According to DFT (LDA), VHfS4 [P2/m, #10] has a density of electronic states g(E) within roughly 0.4 eV on either side of the Fermi level of 0.548 states/eV per atom, an electron spin polarization in an energy window around EF of 43.20 % and a maximum spin magnetic moment on a single atom of 0.716 μB.
At the AM05 level, Nb2TaN3 [P-6m2, #187] shows a density of electronic states g(E) within roughly 0.4 eV on either side of the Fermi level of 0.110 states/eV per atom.
At the RPBE level, Ir6YLuB2C2 [P-6m2, #187] shows a density of electronic states g(E) within roughly 0.4 eV on either side of the Fermi level of 0.374 states/eV per atom.
At the r²SCAN+rVV10 level, a Fe atom occupying a Mo lattice site (site 1 of 2) in Mo3TaS8 [P-6m2, #187] (substituted fraction x = 1/9) shows a density of electronic states g(E) within roughly 0.4 eV on either side of the Fermi level of 0.242 states/eV per atom, an electron spin polarization in an energy window around EF of 24.93 %, a total magnetic moment per cell of 3.216 μB and a maximum spin magnetic moment on a single atom of 1.620 μB.